DFT results

When Hf2ZrN2 (R-3m) (+1.2% biaxial strain in the (10-10) plane) is calculated with DFT (PBE), the lattice parameter a is 3.233 Å, the lattice parameter c is 23.68 Å, the theoretical density is 10.96 g/cm^3, the average distance from each atom to its closest neighbor is 2.264 Å, the smallest first-neighbour distance of zirconium is 2.308 Å and the distance from Zr to its farthest first-shell neighbor is 2.325 Å.
We ran DFT (PBE) on Co2Ni2SiGe (Pm) and found that its lattice parameter a is 5.070 Å, its b-axis lattice constant is 3.746 Å, its lattice parameter c is 7.160 Å, its theoretical density is 8.205 g/cm^3, its average distance from each atom to its closest neighbor is 2.338 Å and its cell angle beta (conventional cell) is 90.19 deg.
We ran DFT (r2SCAN) on AlSc₂P₃ (P6̄m2) (under 2.5 GPa pressure) and found that its lattice parameter a is 3.650 Å, its lattice parameter c is 9.309 Å, its theoretical density is 3.244 g/cm^3, its average distance from each atom to its closest neighbor is 2.603 Å, its smallest first-neighbour distance of aluminum is 2.566 Å and its distance from Al to its farthest first-shell neighbor is 2.566 Å.
We ran DFT (PBE) on Si₃Ge₃N₈ (Pm) ((001) plane strained biaxially by -1.2%) and found that its lattice parameter a is 7.773 Å, its b-axis lattice constant is 2.977 Å, its lattice parameter c is 7.924 Å, its theoretical density is 4.296 g/cm^3, its average distance from each atom to its closest neighbor is 1.765 Å and its smallest first-neighbour distance of silicon is 1.723 Å.